Calculated properties

Within HSE06 on r²SCAN geometries, a Zn atom (with a share of the trapped electrons; neighbours O at 1.91, 1.95 and 2.02 Å; nearest metal In at 2.60 Å; 2.06 Å from the defect) at an O vacancy holding one H (charge -1; as H on metal; the missing O was bonded to 2 Ga and 1 Zn; nearest metals In at 1.8 Å, Zn at 2.1 Å, Ga at 2.7 Å, In at 3.0 Å and Ga at 3.1 Å) in amorphous InGaZnO_x (In/Ga/Zn molar ratio 1/1/2) (remark: such values missed their lab check; a learned potential made the glass; it may ionize in a larger cell; metals trap two of the electrons, and in HSE06 such forms are almost never as stable as charge +1) is found to have a quadrupole coupling C_Q of ⁶⁷Zn of 23.6 MHz and a field-gradient asymmetry η of 0.38.
An O atom (bonded to 1 In and 2 Ga at 1.84 to 2.14 Å) in amorphous InGaZnO4 of low density (4.75 g/cm³) (defect-free, quenched sample 3) was studied in HSE06 on r²SCAN geometries (remark: such values missed their lab check; a learned potential made the glass), where its quadrupole coupling C_Q of ¹⁷O equals 4.56 MHz.
Within HISS, iron at an interstitial site (Feᵢ) in 4H-silicon carbide (P6₃mc) (spin-polarized, total moment 3 μB at charge state +1 and 2 μB at charge state 0, not the lowest-energy structure but a metastable one at charge state 0) (remark: such values missed their lab check) is found to have a vertical emission energy if radiative (electron capture at charge +1) of 0.63 eV, a vertical photoionization energy (electron release from charge 0) of 1.43 eV, a vertical emission energy if radiative (hole capture at charge 0) of 2.25 eV and a vertical photoionization energy (hole release from charge +1) of 3.05 eV.
Within ωB97M(2)//PBE0-D3(BJ), the gas-phase reaction V(NEt2)4 → V(NEt2)3 + NEt2 (remark: not checked against measurements) is found to have a bond dissociation enthalpy at 298 K of 308.9 kJ/mol.
Within HISS, silicon-site tin (Sn(Si)) in quartz (silica) (P3₂21) (spin-polarized, total moment 0 μB at charge state 0 and 1 μB at charge state -1) (remark: the same atoms are lower as another defect; such values missed their lab check) is found to have a vertical emission energy if radiative (electron capture at charge 0) of 0.08 eV, a vertical photoionization energy (electron release from charge -1) of 4.13 eV, a vertical emission energy if radiative (hole capture at charge -1) of 4.84 eV and a vertical photoionization energy (hole release from charge 0) of 8.89 eV.
the As(OH)₂⁺ + OH + 2e⁻ channel in electron ionization of gas-phase As(OH)₃ was studied in PBE0-D3(BJ)//ωB97X-D3(BJ) (remark: not checked against measurements), where its thermochemical threshold energy at 0 K equals 11.34 eV.
rock salt AlN with In on 16.7% of the cation sites (stress-free, one quasi-random Al40In8N48 cell) was studied in HSE06 on r²SCAN+rVV10 geometries (remark: the same calculation in r2SCAN+rVV10 missed its lab check), where its energy relative to the wurtzite phase equals 460.1 meV per formula unit.
Within r²SCAN molecular dynamics, a recoiling O atom in hafnium oxide (monoclinic baddeleyite structure, axes a < b < c, β = 99°, bonded to 4 Hf, 192-atom cell at 0 K, kicked along [0.99 -1 -0.94], 71° from pointing at a bonded neighbour, on a line that passes 0.1 Å from the O atom 3.6 Å ahead) (remark: may be off, as a trajectory didn't conserve energy well) is found to have a farthest excursion of the struck atom (after a recoil of 13.1 eV) of 2.75 Å and a farthest excursion of the struck atom (after a recoil of 14.3 eV) of 3.71 Å.
Gallium-site lithium (Li(Ga)) in monoclinic gallium oxide (most stable geometry for each charge state) was studied in DD-r²SCAN (remark: the supercell may bias an open shell's anisotropy; not checked against measurements), where its lowest principal value of the elastic dipole (positive if it expands the crystal) (charge -1, Fermi level at the valence band top) equals 1.3 eV, its middle principal value of the elastic dipole (positive if it expands the crystal) (charge -1, Fermi level at the valence band top) equals 1.7 eV and its highest principal value of the elastic dipole (positive if it expands the crystal) (charge -1, Fermi level at the valence band top) equals 2.3 eV.
ZrCp(NMe2)3 adsorbed on chlorinated rutile TiO2(110), with 2.6 terminal Cl and 2.6 bridging Cl per nm² (molecularly adsorbed at 0.87 per nm²) was studied in HSE06-D3//r²SCAN+rVV10 (remark: not checked against measurements; its spin isn't that in which it was relaxed; the program warned about an electronic state; the gap nearly closes, so it's sensitive to the cell and method; depends on the slab's thickness), where its adsorption energy (negative if bound) equals -1.33 eV.
Within ωB97M-V/SMD//B3LYP-D4 with no outer waters, aqueous [Zn(C2H3O2)2(H2O)4] (octahedral, singlet, ligand bound by 2 carboxyl O; ligand, in any protonation state: acetate) is found to have a Wiberg bond order from Zn to the ligand's carboxyl O of 0.14, a lowest Wiberg bond order from Zn to water of 0.09 and a highest Wiberg bond order from Zn to water of 0.11.
Within DFT-LDA, Al-doped monoclinic HfO₂ (P21/c) with Al on 12.5% of cation sites and charge-compensating vacancies on 3.12% of O sites (unstressed, disorder represented by a single Hf₂₈Al₄O₆₂ quasirandom cell) is found to have a mean static permittivity (at fixed strain) of 17.2, a lowest principal static permittivity (at fixed strain) of 14.3, a middle principal static permittivity (at fixed strain) of 18.3 and a highest principal static permittivity (at fixed strain) of 19.1.